DFT results

| Compound | Symmetry | System | expt. | Method | Remark | Conduction-band effective mass [m0] |
|---|---|---|---|---|---|---|
| InGaScAlO6 | Cm, No. 8 | - | - | GGA-PBE | - | 0.35 |
| GeSi3 | Cm | +0.5% uniaxial strain along [100] | - | GGA-PBEsol | doubtful | 0.27 |
| Si2GeN4 | P2_1/m, No. 11 | ε_[010] = +1%, uniaxial | - | GGA-PBEsol | - | 0.42 |
| BP | P-6m2 | +2% biaxial strain in the (0001) plane | unstrained BP (zincblende, F-43m): electron mass 0.67 m_e (300 K) | rev-vdW-DF2 | - | 0.35 |
| In5AlP4As2 | Cm, No. 8 | - | - | r²SCAN | - | 0.08 |
| rubidium gallium fluoride (RbGaF4) | I-4m2, No. 119 | - | - | GGA-PBE | - | 0.67 |
| BaPbHf2O6 | P4/mmm | -3% biaxial strain in the (001) plane, other dimensions held | - | DFT-LDA | - | 0.75 |
| NbNO | I41md | at 4 GPa | - | GLLB-SC | - | 0.51 |
| 39R-SiC | - | (0001) in-plane biaxial strain of +4.5%, no out-of-plane cell relaxation | unstrained SiC (α, P63mc): electron mass 0.6 m_e (averaged effective mass) | GGA-PBEsol | - | 0.44 |
| lanthanum yttrium oxide (La5YO9) | P3m1, No. 156 | - | - | GGA-PBE | doubtful | 1.96 |
| alpha-PbO2-type MgH2 | - | ε_biax = +2% in the (001) plane | - | TPSS | - | 0.43 |
| bismuth scandium aluminum oxide (Bi2ScAlO6) | P4/mmm, No. 123 | under 4 GPa | - | GGA-PBE | - | 0.17 |